{"formula": "Ge", "sg": "Fd-3m", "case": "ordered alloy with P on 1 of 16 Ge sites, neutral Ge15P cell of symmetry R3m, in tension along [111], other stresses relaxed", "xc": "DFT-r2SCAN", "volume change (at 15% tensile strain) [%]": 10.7, "volume change (at 17.5% tensile strain) [%]": 12.6, "volume change (at 20% tensile strain) [%]": 14.8}
{"formula": "cubic Mo3Si (trimolybdenum silicide)", "sg": "No. 223", "case": "Cr3Si structure, under uniaxial tensile stress along [110]", "xc": "DFT-r2SCAN", "volume change (at 1% tensile strain) [%]": 0.4, "volume change (at 2.5% tensile strain) [%]": 1.1, "volume change (at 5% tensile strain) [%]": 2.2, "volume change (at 7.5% tensile strain) [%]": 3.3, "volume change (at 10% tensile strain) [%]": 4.4, "volume change (at 12.5% tensile strain) [%]": 5.5}
{"formula": "cubic W (tungsten)", "sg": "No. 223", "case": "A15, tension ∥ [110], all other σ_ij = 0", "xc": "DFT-r2SCAN", "volume change (at 1% tensile strain) [%]": 0.3, "volume change (at 2.5% tensile strain) [%]": 0.9, "volume change (at 5% tensile strain) [%]": 1.8, "volume change (at 7.5% tensile strain) [%]": 2.8, "volume change (at 10% tensile strain) [%]": 3.8, "volume change (at 12.5% tensile strain) [%]": 4.7}
{"formula": "cubic CoAl (cobalt aluminide)", "sg": "No. 221", "case": "shear plane (110), shear direction [1-11], remaining stresses zero", "xc": "DFT-r2SCAN", "remark": "run without spin, though a magnetic state lies lower at the highest stress", "volume change (at 1.4% shear strain) [%]": 0.0, "volume change (at 3.5% shear strain) [%]": 0.1, "volume change (at 7% shear strain) [%]": 0.3, "volume change (at 10.5% shear strain) [%]": 0.7, "volume change (at 14% shear strain) [%]": 1.1, "volume change (at 17.5% shear strain) [%]": 1.5}
{"formula": "tetragonal W5Si3 (pentatungsten trisilicide)", "sg": "No. 140", "case": "W5Si3 prototype, fully relaxed shear in the (110)[1-11] slip system", "xc": "DFT-r2SCAN", "volume change (at 21% shear strain) [%]": 3.0, "volume change (at 22.8% shear strain) [%]": 3.5, "volume change (at 24.5% shear strain) [%]": 4.0}
{"formula": "cubic InAs (indium arsenide)", "sg": "No. 216", "case": "relaxed (111)[11-2] shear, constant hydrostatic P = 8 GPa, stress and strain measured from the pressurized state", "xc": "DFT-r2SCAN", "volume change (at 1.4% shear strain) [%]": 0.0, "volume change (at 3.5% shear strain) [%]": 0.0, "volume change (at 7% shear strain) [%]": -0.1, "volume change (at 10.5% shear strain) [%]": -0.4, "volume change (at 14% shear strain) [%]": -0.7, "volume change (at 17.5% shear strain) [%]": -1.0}
{"formula": "cubic ZrN (zirconium nitride)", "sg": "No. 225", "case": "(111) biaxial tension, equal in-plane strains, zero out-of-plane normal stress", "xc": "DFT-r2SCAN", "volume change (at 0.8% biaxial strain) [%]": 0.9, "volume change (at 2% biaxial strain) [%]": 2.4, "volume change (at 4% biaxial strain) [%]": 4.9, "volume change (at 6% biaxial strain) [%]": 7.5, "volume change (at 8% biaxial strain) [%]": 10.2, "volume change (at 10% biaxial strain) [%]": 12.8}
{"formula": "SiC", "sg": "P63mc", "case": "wurtzite structure, in tension along [2-1-10], other stresses relaxed", "xc": "DFT-r2SCAN", "volume change (at 1% tensile strain) [%]": 0.7, "volume change (at 2.5% tensile strain) [%]": 1.8, "volume change (at 5% tensile strain) [%]": 3.6, "volume change (at 7.5% tensile strain) [%]": 5.3, "volume change (at 10% tensile strain) [%]": 7.1, "volume change (at 12.5% tensile strain) [%]": 8.8}
{"formula": "Ru", "sg": "Fm-3m", "case": "in compression along [110], other stresses relaxed", "xc": "DFT-r2SCAN", "remark": "past the first instability in r2SCAN", "volume change (at 8% compressive strain) [%]": -4.0, "volume change (at 10% compressive strain) [%]": -4.8, "volume change (at 12% compressive strain) [%]": -5.3, "volume change (at 14% compressive strain) [%]": -5.5, "volume change (at 14.7% compressive strain) [%]": -4.9, "volume change (at 15.4% compressive strain) [%]": -4.3}
{"formula": "hexagonal Pd2Si (palladium silicide)", "sg": "No. 189", "case": "Fe2P structure, under uniaxial tensile stress along [10-10]", "xc": "DFT-r2SCAN", "remark": "past the first instability in r2SCAN", "volume change (at 35% tensile strain) [%]": 8.5, "volume change (at 37.5% tensile strain) [%]": 9.7, "volume change (at 40% tensile strain) [%]": 10.8, "volume change (at 42.5% tensile strain) [%]": 12.1, "volume change (at 45% tensile strain) [%]": 13.4, "volume change (at 47.5% tensile strain) [%]": 14.9}
{"formula": "TiN (titanium nitride)", "sg": "No. 225", "case": "ordered Ta-for-Ti substitution (1 per 8 Ti sites), neutral Ti7TaN8 cell of symmetry Fm-3m, in tension along [100], other stresses relaxed", "xc": "DFT-r2SCAN", "volume change (at 1% tensile strain) [%]": 0.6, "volume change (at 2.5% tensile strain) [%]": 1.6, "volume change (at 5% tensile strain) [%]": 3.3, "volume change (at 7.5% tensile strain) [%]": 5.1, "volume change (at 10% tensile strain) [%]": 6.8, "volume change (at 12.5% tensile strain) [%]": 8.5}
{"formula": "NiAl", "sg": "Pm-3m", "case": "in shear on (110) along [1-10], other stresses relaxed", "xc": "DFT-r2SCAN", "volume change (at 21% shear strain) [%]": 0.8, "volume change (at 24.5% shear strain) [%]": 1.0, "volume change (at 28% shear strain) [%]": 1.2, "volume change (at 31.5% shear strain) [%]": 1.4, "volume change (at 35% shear strain) [%]": 1.7, "volume change (at 38.5% shear strain) [%]": 2.0}
{"formula": "cubic GaSb (gallium antimonide)", "sg": "No. 216", "case": "relaxed [111] tensile loading at a fixed hydrostatic pressure of −2 GPa, stress and strain measured from equilibrium at that pressure", "xc": "DFT-r2SCAN", "volume change (at 13.8% tensile strain) [%]": 11.8, "volume change (at 15% tensile strain) [%]": 13.0, "volume change (at 15.6% tensile strain) [%]": 13.6, "volume change (at 16.2% tensile strain) [%]": 14.3, "volume change (at 17.5% tensile strain) [%]": 15.7}
{"formula": "hexagonal WC (tungsten carbide)", "sg": "No. 187", "case": "WC-type, equibiaxial tensile strain in the (10-10) plane, relaxed along the plane normal", "xc": "DFT-r2SCAN", "volume change (at 0.8% biaxial strain) [%]": 1.2, "volume change (at 2% biaxial strain) [%]": 2.9, "volume change (at 4% biaxial strain) [%]": 6.0, "volume change (at 6% biaxial strain) [%]": 9.1, "volume change (at 8% biaxial strain) [%]": 12.3, "volume change (at 10% biaxial strain) [%]": 15.6}
{"formula": "tetragonal Ti2N (dititanium nitride)", "sg": "No. 136", "case": "anti-rutile-type structure, in tension along [001], other stresses relaxed", "xc": "DFT-r2SCAN", "volume change (at 30% tensile strain) [%]": 15.5, "volume change (at 32.5% tensile strain) [%]": 16.6, "volume change (at 35% tensile strain) [%]": 17.8}
{"formula": "tetragonal Pt2Si (diplatinum silicide)", "sg": "No. 139", "case": "tensile loading in the [001] direction, uniaxial stress state", "xc": "DFT-r2SCAN", "remark": "past the first instability in r2SCAN", "volume change (at 47.5% tensile strain) [%]": 26.6}
{"formula": "LiF", "sg": "Fm-3m", "case": "in shear on (110) along [1-10], other stresses relaxed", "xc": "DFT-r2SCAN", "volume change (at 1.4% shear strain) [%]": 0.0, "volume change (at 3.5% shear strain) [%]": 0.1, "volume change (at 7% shear strain) [%]": 0.7, "volume change (at 10.5% shear strain) [%]": 1.6}
{"formula": "NbP", "sg": "I41md", "case": "NbAs-type structure, in tension along [001], other stresses relaxed", "xc": "DFT-r2SCAN", "volume change (at 15% tensile strain) [%]": 7.3, "volume change (at 17.5% tensile strain) [%]": 8.5, "volume change (at 20% tensile strain) [%]": 9.8, "volume change (at 22.5% tensile strain) [%]": 11.1, "volume change (at 25% tensile strain) [%]": 12.5, "volume change (at 27.5% tensile strain) [%]": 13.9}
{"formula": "orthorhombic HfSi2 (hafnium disilicide)", "sg": "No. 63", "case": "C49 phase (c < a < b setting), uniaxial tension along [010], lateral stresses relaxed", "xc": "DFT-r2SCAN", "volume change (at 30% tensile strain) [%]": 13.2}
{"formula": "cubic RuSi (ruthenium monosilicide)", "sg": "No. 221", "case": "uniaxial strain ⊥ (100), zero transverse strain", "xc": "DFT-r2SCAN", "remark": "run without spin, though a magnetic state lies lower at the highest stress; past the first instability in r2SCAN", "volume change (at 30% tensile strain) [%]": 30.0, "volume change (at 33% tensile strain) [%]": 33.0, "volume change (at 36% tensile strain) [%]": 36.0, "volume change (at 39% tensile strain) [%]": 39.0, "volume change (at 42% tensile strain) [%]": 42.0, "volume change (at 45% tensile strain) [%]": 45.0}
{"formula": "trigonal SnS2 (tin disulfide)", "sg": "No. 164", "case": "1T polytype, shear on the (0001) plane along [-1100], all other stress components relaxed", "xc": "r2SCAN+rVV10", "remark": "the indices depend on the axes' setting, which may be turned 180° about c from the usual one", "volume change (at 1.4% shear strain) [%]": 0.0, "volume change (at 3.5% shear strain) [%]": 0.3, "volume change (at 7% shear strain) [%]": 1.2, "volume change (at 8.8% shear strain) [%]": 1.8, "volume change (at 10.5% shear strain) [%]": 2.6, "volume change (at 12.2% shear strain) [%]": 3.5}
{"formula": "cubic Al3Sc (scandium trialuminide)", "sg": "No. 221", "case": "L12 structure, P = 4 GPa held constant, (111)[11-2] shear, other stresses relaxed, stress and strain zeroed at the hydrostatic state", "xc": "DFT-r2SCAN", "volume change (at 1.4% shear strain) [%]": 0.0, "volume change (at 3.5% shear strain) [%]": 0.1, "volume change (at 7% shear strain) [%]": 0.3, "volume change (at 10.5% shear strain) [%]": 0.6, "volume change (at 14% shear strain) [%]": 1.1, "volume change (at 17.5% shear strain) [%]": 1.7}
{"formula": "PtAl2", "sg": "Fm-3m", "case": "fluorite-type structure, in compression along [111], other stresses relaxed", "xc": "DFT-r2SCAN", "remark": "past the first instability in r2SCAN", "volume change (at 8% compressive strain) [%]": -2.8, "volume change (at 10% compressive strain) [%]": -3.6, "volume change (at 12% compressive strain) [%]": -4.5, "volume change (at 14% compressive strain) [%]": -5.4, "volume change (at 16% compressive strain) [%]": -6.4, "volume change (at 18% compressive strain) [%]": -7.4}
{"formula": "cubic KTaO3 (potassium tantalate)", "sg": "No. 221", "case": "cubic perovskite, (001)[110] shear, remaining stress components relaxed", "xc": "DFT-r2SCAN", "remark": "past the first instability in r2SCAN", "volume change (at 28% shear strain) [%]": 0.0, "volume change (at 31.5% shear strain) [%]": 0.3, "volume change (at 35% shear strain) [%]": 0.7, "volume change (at 38.5% shear strain) [%]": 1.5, "volume change (at 42% shear strain) [%]": 2.6, "volume change (at 45.5% shear strain) [%]": 4.0}